Computed values

According to r²SCAN+rVV10, an F atom (bonded to Xe, and to Zr of the surface) of intact adsorbed XeF2 on clean monoclinic ZrO2(-111) surface (surface coverage 0.75 nm⁻²) (remark: at best metastable, as a reacted form is lower) has a bond length F-Xe of 2.09 Å, a bond length F-Zr (to the surface) of 2.29 Å and a height above the adsorbate-free surface's top heavy atom of 1.2 Å.